First-principles data

rev-vdW-DF2 predicts that a single Ni adatom on a free-standing 2H-WS2 monolayer biaxially strained by −2% (compressive) (remark: not checked against measurements) has an E^f[D^0] with fcc Ni as the Ni reservoir of 1.78 eV.